First-principles data

Task: estimate the LAK result for SrAlGaPo4 [I222, No. 23] (remark: doubtful: it includes the strain energy of another functional's geometry).
Answer: energy of mixing from SrAl2Po4 and SrGa2Po4 in the I422 structure 1.781 meV/atom